DFT results

In2GaAlO6 (P-6m2), neutral O vacancy (next to 1 Al), 30-atom cell by DFT-PBE → largest host-atom relaxation distance 0.194 Å
MoWTa (I4mm), Hᵢ⁰, 27-atom cell by DFT (r2SCAN) → largest host-atom relaxation distance 0.052 Å
GaInCu₂Te₄ (I-4), Inᵢ⁰, 32-atom cell by DFT (r2SCAN) → largest host-atom relaxation distance 2.231 Å
ReRuB4 (P-6m2), neutral C interstitial, 24-atom cell by DFT (r2SCAN) → largest host-atom relaxation distance 0.863 Å